crystal & symmetry & system & functional & result & experiment \\
\hline
β-CuCl & - & under biaxial strain of -0.5% in the (0001) plane & PBE & lattice constant a 3.811 Å; lattice constant c 6.373 Å; density 4.101 g/cm³; mean distance to the nearest neighbour 2.333 Å; shortest distance from Cu to its first shell of neighbours 2.333 Å; longest distance from Cu to its first shell of neighbours 2.360 Å & unstrained CuCl (P63mc): a = 3.91, c = 6.42 Å (high-temperature form, above 412 C); unstrained CuCl (cubic, F-43m): density = 4.14 g/cm³ (298 K) \\
MgZnS$_{2}$ & Cm, no. 8 & - & r2SCAN & lattice constant a 6.778 Å; lattice constant b 11.74 Å; lattice constant c 6.351 Å; density 3.033 g/cm³; mean distance to the nearest neighbour 2.363 Å; β of the conventional cell 90.00 ° & - \\